Simulation summary

Q: What does vdW-DF2 give for CF/(2×2)-O/Ru(0001) with a quarter monolayer of hcp-site O (molecular adsorption, coverage 0.99 nm⁻²) (remark: at best metastable, as a reacted form is lower in r2SCAN+rVV10)?
A: The closest bonding distance of adsorbate C to surface Ru is 2.04 Å.